Calculated properties

When a free-standing 2D crystal of S2Se4Sn3 is calculated with HSE06, the electron affinity is 4.9 eV. When a Zr_Hf center in cubic HfO7V2 [Pa-3] (1 out of 4) is calculated with r2SCAN (remark: doubtful), the substitution energy is 0.2 eV. We ran optPBE-vdW on the (10-10) surface of MgCu3Zn2 [P63/mmc] (3.6 Å film) (remark: doubtful) and found that its work function is 4.2 eV. When Ta4NbMo2 [Cmmm] is calculated with HSE06, the volume is 18 Å³ per atom. When rhombohedral HfP2Sc [R-3m] is calculated with PBEsol, the volume is 18 Å³ per atom. We ran PBEsol on a V_Rb (q = 0) center (next to 6 S) in triclinic Fe2Rb4S5 [P-1] (vs. pure elements, 44 atoms/cell) (remark: not the ground state) and found that its defect formation energy is 2.1 eV. We ran r2SCAN on monoclinic HgSe6Sn5 [C2/m] and found that its density of states within about 0.4 eV of the Fermi level is 0.264 states/eV per atom. We ran r2SCAN on a V_Ge (q = 0) center (next to 6 Ni and 3 Ti) in trigonal GeNiTi [P31m] (supercell of 27 atoms) and found that its mean outward shift of the defect site's first shell of neighbours is -0.192 Å and its largest shift of a host atom is 0.504 Å. When a free-standing 2D crystal of monoclinic Hf3S3Se5Ti [Pm] (1 monolayer) is calculated with r²SCAN+rVV10, the cleavage energy is 0.3 J/m². We ran r2SCAN on a (11-20)-oriented film of AlCV2 (slab thickness of about 7 Å, indexed in the ordered cell, Al atoms nearest the surface replaced with In) and found that its computed band gap is 0.0 eV. We ran r²SCAN+D3(BJ) on a V_Sn (q = 0) center (next to 5 S and 1 Se) in monoclinic Pt2S5Se3Sn2 [Pm] (vs. pure elements, 24 atoms/cell) and found that its defect formation energy is 5.7 eV. When monoclinic PbS6Sn5 [C2/m] is calculated with r2SCAN, the energy of formation is -0.4 eV per atom. We ran HSE06 on a Si_P center in lacroixite (AlFNaO4P) (1 out of 4) and found that its substitution energy is 1.9 eV. We ran PBEsol on tetragonal AlCo2Si(110) surface [P4/mmm] (7.6 Å thick film) and found that its mean distance to the nearest neighbour is 2.345 Å, its distance between the film's outermost nuclei is 6.054 Å and its shortest distance between two atoms is 2.253 Å. We ran SevenNet-0 (machine-learned potential) on a V_Te (q = 0) center (6-fold site) in triclinic BiGeTe3 [P-1] (vs. pure elements, 30 atoms/cell) (remark: doubtful: it includes the strain energy of another functional's geometry) and found that its defect formation energy is 0.6 eV. When a (110)-oriented film of AlMoTi2 (around 14 angstroms thick, outermost titanium swapped out for niobium) is calculated with HSE06, the work function is 5.0 eV.